First-principles data

compound & case & method & remark & Hf 4f7/2 relative binding energy (substrate line set to zero) [eV] \\
\hline
clean (001)-oriented monoclinic HfO2 surface & surface Hf atom (bonded to 6 O, and to O of the adsorbate; 1.2 Å below the adsorbate-free surface's top heavy atom) beside intact adsorbed CO2, adsorbate coverage of 0.95 per nm² & HSE06 ΔSCF on r²SCAN+rVV10 geometries & its lab check passed, but had no case like this; the surface is metastable, as it has a lower form; less sure for a transition metal in a compound & 0.33 \\